{"compound": "YNi", "space_group": "Cmcm", "method": "r2SCAN meta-GGA", "density [g/cm3]": 6.10, "energy above the convex hull of competing phases [meV per atom]": -24, "E_coh [eV per atom]": 4.76, "electronic density of states at the Fermi level N(EF) [per eV per atom]": 0.74}
{"compound": "LiTcO4", "space_group": "P-1", "method": "r2SCAN meta-GGA", "net magnetization [μB/atom]": 0.00}
{"compound": "Y4InN5", "space_group": "R-3m", "method": "r2SCAN meta-GGA", "net magnetization [μB/atom]": 0.00}
{"compound": "UPt7Hg2", "space_group": "C2/m", "method": "r2SCAN meta-GGA", "net magnetization [μB/atom]": 0.00}
{"compound": "ZrNiP2", "space_group": "P4/nmm", "method": "r2SCAN meta-GGA", "net magnetization [μB/atom]": 0.00}
{"compound": "Y3Bi(CN2)6", "space_group": "R3", "method": "r2SCAN meta-GGA", "flatness of the equilibrium crystal habit": 1}
{"compound": "B23C18N23", "space_group": "Cm", "method": "r2SCAN meta-GGA", "ΔEf [eV per atom]": -0.95}
{"compound": "GdSn3", "space_group": "Pm-3m", "system": "(111) surface plane", "method": "r2SCAN meta-GGA", "surface energy γ [J m-2]": 0.47}